{"compound": "pair of bare Cu(111) and, as its reference, amorphous HfO2 with 6.7 OH/nm²", "system": "initial uptake of dichlorobis(cyclopentadienyl)hafnium after the inhibitor acetylacetone (enol) (100 Pa; a layer with a one-molecule gap in each cell wherever it stays), gas-phase precursor at a pressure of 10 Pa", "method": "transition-state theory on optB88-vdW//r²SCAN+rVV10 (no better than guessing on published processes)", "remark": "r2SCAN+rVV10 missed its lab check on sticking probabilities; first steps on ideal surfaces, not a film's selectivity; one patch of a glass that a learned potential made; the limits are for a further step that takes 1 s or no time; this approach missed its lab check on selectivity; uptake on Cu(111) is rough; uptake on HfO2 may be too low", "lower bound on the orders of magnitude by which uptake is faster on Cu(111) than on HfO2 at 150 °C": -0.9, "lower bound on the orders of magnitude by which uptake is faster on Cu(111) than on HfO2 at 250 °C": -3.1, "lower bound on the orders of magnitude by which uptake is faster on Cu(111) than on HfO2 at 350 °C": -2.9, "upper limit of log10(R_Cu(111)/R_HfO2) for uptake at 150 °C": 13.4, "upper limit of log10(R_Cu(111)/R_HfO2) for uptake at 250 °C": 13.1, "upper limit of log10(R_Cu(111)/R_HfO2) for uptake at 350 °C": 13.0}